Simulation summary

| Formula | Space group | Case | Functional | Remark | Result |
|---|---|---|---|---|---|
| InHgBi$_{2}$As$_{2}$ | Pm, no. 6 | - | r²SCAN+SOC | - | mean density of states in a window of roughly ±0.2 eV centred on E$_{F}$ 0.443 states/eV per atom |
| Pb2AlNbO6 | Pmm2 | - | SCAN+rVV10 | - | orientationally averaged effective hole mass (harmonic average) 0.497 m_e |
| CsRb3K2As2 | P3m1 | - | PET-OMAD-S (machine-learned potential) | - | volume per atom 40.3 Å³/atom |
| niobium monosulfide (NbS) | I4$_{1}$md, no. 109 | - | HSE03 | without LO-TO splitting | highest optical phonon frequency at Γ 386 1/cm |
| ordered Ga$_{2}$S$_{2}$Te$_{0.5}$Se$_{0.5}$ | Imm2, no. 44 | - | mBJ | doubtful | orientationally averaged effective hole mass (harmonic average) 2.843 m_e |
| ordered BeS$_{0.5}$Se$_{0.5}$ | I$\bar{4}$2d, no. 122 | uniaxially strained by +0.8% along [100] | DFT-r2SCAN | - | lowest zone-center optical phonon frequency (negative if imaginary) 165.9 1/cm; lattice thermal conductivity at 300 K, averaged over x, y and z 54.57 W/m·K; lattice thermal conductivity perpendicular to the c axis at 300 K 52.73 W/m·K; lattice thermal conductivity in the c direction at 300 K 58.24 W/m·K; isotopically pure lattice thermal conductivity κ$_{pure}$ at 300 K, averaged over x, y and z 64.81 W/m·K |
| ordered Cd$_{0.5}$Hg$_{0.5}$MnTe$_{2}$ | P3m1, no. 156 | - | DFT-PBEsol | not the ground state | net spin moment 1.25 μ_B/atom |
| silver fluoride (AgF) | P6$_{3}$/mmc, no. 194 | -2.4% equibiaxial strain in (0001) | PET-OMat-S (machine-learned potential) | without LO-TO splitting | highest optical phonon frequency at Γ 301 1/cm |
| ordered RbSbS$_{0.5}$TeSe$_{0.5}$ | P1, no. 1 | - | DFT-r2SCAN | doubtful | orientationally averaged effective hole mass (harmonic average) 1.322 m_e |
| Si$_{7}$C | I$\bar{4}$2m, no. 121 | at a pressure of 7.5 GPa | PET-OMat-S (machine-learned potential) | - | volume per atom 16.3 Å³/atom |
| Sr$_{2}$GeI$_{6}$ | R$\bar{3}$m, no. 166 | - | optB88-vdW | - | volume per atom 40.7 Å³/atom |
| TiNb2MoN4 | Pmm2 | - | rVV10 | - | mean density of states in a window of roughly ±0.2 eV centred on E$_{F}$ 0.221 states/eV per atom |